MnNiAg2O4 (No. 10) by r2SCAN+U => rms displacement u_rms of Mn along [100] at T = 298 K 0.062 angstrom, rms displacement of Mn along the b axis at 298 K 0.059 angstrom, u_rms of Mn along c at 298 K 0.068 angstrom, rms displacement u_rms of O along [100] at T = 298 K 0.076 angstrom, rms displacement of O along the b axis at 298 K 0.075 angstrom, u_rms of O along c at 298 K 0.077 angstrom
ZrPdKF7 (No. 52) by r2SCAN => rms displacement u_rms of K along [100] at T = 298 K 0.179 angstrom, rms displacement of K along the b axis at 298 K 0.148 angstrom, u_rms of K along c at 298 K 0.122 angstrom, rms displacement u_rms of Pd along [100] at T = 298 K 0.079 angstrom, rms displacement of Pd along the b axis at 298 K 0.098 angstrom, u_rms of Pd along c at 298 K 0.103 angstrom
MnPS4 (No. 12) by r2SCAN+rVV10 => rms displacement u_rms of S along [100] at T = 298 K 0.092 angstrom, rms displacement of S along the b axis at 298 K 0.077 angstrom, u_rms of S along c at 298 K 0.079 angstrom
Nb2CS MAX phase by r2SCAN => u_rms of Nb along c at 298 K 0.059 angstrom, rms displacement of Nb perpendicular to c at 298 K 0.069 angstrom, u_rms of C along c at 298 K 0.082 angstrom, rms displacement of C perpendicular to c at 298 K 0.074 angstrom, u_rms of S along c at 298 K 0.064 angstrom, rms displacement of S perpendicular to c at 298 K 0.064 angstrom
La3ZnAlS7 (P63) by r2SCAN => u_rms of La along c at 298 K 0.101 angstrom, rms displacement of La perpendicular to c at 298 K 0.088 angstrom, u_rms of Zn along c at 298 K 0.149 angstrom, rms displacement of Zn perpendicular to c at 298 K 0.096 angstrom, u_rms of Al along c at 298 K 0.083 angstrom, rms displacement of Al perpendicular to c at 298 K 0.095 angstrom
Tl2Na2B10O17 (No. 15) by r2SCAN => rms displacement u_rms of B along [100] at T = 298 K 0.122 angstrom, rms displacement of B along the b axis at 298 K 0.091 angstrom, u_rms of B along c at 298 K 0.094 angstrom, rms displacement u_rms of O along [100] at T = 298 K 0.147 angstrom, rms displacement of O along the b axis at 298 K 0.108 angstrom, u_rms of O along c at 298 K 0.112 angstrom
ZnC4O4·2H2O (C2/c) by r2SCAN => rms displacement u_rms of Zn along [100] at T = 298 K 0.125 angstrom, rms displacement of Zn along the b axis at 298 K 0.143 angstrom, u_rms of Zn along c at 298 K 0.111 angstrom, rms displacement u_rms of H along [100] at T = 298 K 0.181 angstrom, rms displacement of H along the b axis at 298 K 0.216 angstrom, u_rms of H along c at 298 K 0.181 angstrom
ordered ZnSe0.5S0.5 (No. 160) by r2SCAN => u_rms of Zn along c at 298 K 0.107 angstrom, rms displacement of Zn perpendicular to c at 298 K 0.108 angstrom, u_rms of Se along c at 298 K 0.092 angstrom, rms displacement of Se perpendicular to c at 298 K 0.095 angstrom, u_rms of S along c at 298 K 0.093 angstrom, rms displacement of S perpendicular to c at 298 K 0.093 angstrom
CaCuMnTe3 (P21/m) by r2SCAN+rVV10 => rms displacement u_rms of Ca along [100] at T = 298 K 0.165 angstrom, rms displacement of Ca along the b axis at 298 K 0.106 angstrom, u_rms of Ca along c at 298 K 0.124 angstrom, rms displacement u_rms of Cu along [100] at T = 298 K 0.143 angstrom, rms displacement of Cu along the b axis at 298 K 0.119 angstrom, u_rms of Cu along c at 298 K 0.133 angstrom
CdCaGe (No. 189) by r2SCAN => u_rms of Ca along c at 298 K 0.099 angstrom, rms displacement of Ca perpendicular to c at 298 K 0.096 angstrom, u_rms of Cd along c at 298 K 0.116 angstrom, rms displacement of Cd perpendicular to c at 298 K 0.100 angstrom, u_rms of Ge along c at 298 K 0.096 angstrom, rms displacement of Ge perpendicular to c at 298 K 0.088 angstrom
NiAl3 (Pnma) by r2SCAN => rms displacement u_rms of Ni along [100] at T = 298 K 0.068 angstrom, rms displacement of Ni along the b axis at 298 K 0.064 angstrom, u_rms of Ni along c at 298 K 0.075 angstrom, rms displacement u_rms of Al along [100] at T = 298 K 0.085 angstrom, rms displacement of Al along the b axis at 298 K 0.084 angstrom, u_rms of Al along c at 298 K 0.083 angstrom
LiCl·H2O (No. 63) by r2SCAN => rms displacement u_rms of H along [100] at T = 298 K 0.169 angstrom, rms displacement of H along the b axis at 298 K 0.211 angstrom, u_rms of H along c at 298 K 0.194 angstrom, rms displacement u_rms of Cl along [100] at T = 298 K 0.128 angstrom, rms displacement of Cl along the b axis at 298 K 0.144 angstrom, u_rms of Cl along c at 298 K 0.131 angstrom
Ga2SrB2O7 (No. 63) by r2SCAN => rms displacement u_rms of Sr along [100] at T = 298 K 0.091 angstrom, rms displacement of Sr along the b axis at 298 K 0.077 angstrom, u_rms of Sr along c at 298 K 0.108 angstrom, rms displacement u_rms of Ga along [100] at T = 298 K 0.069 angstrom, rms displacement of Ga along the b axis at 298 K 0.079 angstrom, u_rms of Ga along c at 298 K 0.083 angstrom
nickel metaphosphate (No. 15) by r2SCAN+U => rms displacement u_rms of O along [100] at T = 298 K 0.095 angstrom, rms displacement of O along the b axis at 298 K 0.098 angstrom, u_rms of O along c at 298 K 0.096 angstrom
Sc3S4 (No. 12) by r2SCAN => rms displacement u_rms of Sc along [100] at T = 298 K 0.085 angstrom, rms displacement of Sc along the b axis at 298 K 0.082 angstrom, u_rms of Sc along c at 298 K 0.082 angstrom, rms displacement u_rms of S along [100] at T = 298 K 0.081 angstrom, rms displacement of S along the b axis at 298 K 0.080 angstrom, u_rms of S along c at 298 K 0.081 angstrom
kermesite (antimony oxysulfide) by r2SCAN+rVV10 => rms displacement u_rms of Sb along [100] at T = 298 K 0.121 angstrom, rms displacement of Sb along the b axis at 298 K 0.104 angstrom, u_rms of Sb along c at 298 K 0.118 angstrom, rms displacement u_rms of O along [100] at T = 298 K 0.157 angstrom, rms displacement of O along the b axis at 298 K 0.081 angstrom, u_rms of O along c at 298 K 0.114 angstrom
Co3Fe (No. 123) by r2SCAN => u_rms of Fe along c at 298 K 0.060 angstrom, rms displacement of Fe perpendicular to c at 298 K 0.058 angstrom, u_rms of Co along c at 298 K 0.062 angstrom, rms displacement of Co perpendicular to c at 298 K 0.063 angstrom
BiAsSe (No. 62) by r2SCAN+rVV10 => rms displacement u_rms of Se along [100] at T = 298 K 0.112 angstrom, rms displacement of Se along the b axis at 298 K 0.093 angstrom, u_rms of Se along c at 298 K 0.121 angstrom
GdNaCl4 (No. 2) by r2SCAN+rVV10 => rms displacement u_rms of Na along [100] at T = 298 K 0.165 angstrom, rms displacement of Na along the b axis at 298 K 0.173 angstrom, u_rms of Na along c at 298 K 0.154 angstrom, rms displacement u_rms of Gd along [100] at T = 298 K 0.113 angstrom, rms displacement of Gd along the b axis at 298 K 0.109 angstrom, u_rms of Gd along c at 298 K 0.113 angstrom
MnZnTeO6 (No. 163) by r2SCAN+U => u_rms of Zn along c at 298 K 0.085 angstrom, rms displacement of Zn perpendicular to c at 298 K 0.086 angstrom, u_rms of Mn along c at 298 K 0.066 angstrom, rms displacement of Mn perpendicular to c at 298 K 0.055 angstrom, u_rms of Te along c at 298 K 0.064 angstrom, rms displacement of Te perpendicular to c at 298 K 0.053 angstrom
HoPS (Pnma) by r2SCAN => rms displacement u_rms of S along [100] at T = 298 K 0.072 angstrom, rms displacement of S along the b axis at 298 K 0.071 angstrom, u_rms of S along c at 298 K 0.077 angstrom
Al3RuSc4 (No. 123) by r2SCAN => u_rms of Sc along c at 298 K 0.087 angstrom, rms displacement of Sc perpendicular to c at 298 K 0.079 angstrom, u_rms of Ru along c at 298 K 0.087 angstrom, rms displacement of Ru perpendicular to c at 298 K 0.063 angstrom, u_rms of Al along c at 298 K 0.092 angstrom, rms displacement of Al perpendicular to c at 298 K 0.096 angstrom
Li2CaGeO4 (I-42m) by r2SCAN => u_rms of Li along c at 298 K 0.114 angstrom, rms displacement of Li perpendicular to c at 298 K 0.095 angstrom, u_rms of Ca along c at 298 K 0.106 angstrom, rms displacement of Ca perpendicular to c at 298 K 0.080 angstrom, u_rms of Ge along c at 298 K 0.073 angstrom, rms displacement of Ge perpendicular to c at 298 K 0.062 angstrom
Au2SrS2 (No. 141) by r2SCAN+rVV10 => u_rms of Sr along c at 298 K 0.111 angstrom, rms displacement of Sr perpendicular to c at 298 K 0.136 angstrom, u_rms of Au along c at 298 K 0.139 angstrom, rms displacement of Au perpendicular to c at 298 K 0.137 angstrom, u_rms of S along c at 298 K 0.113 angstrom, rms displacement of S perpendicular to c at 298 K 0.134 angstrom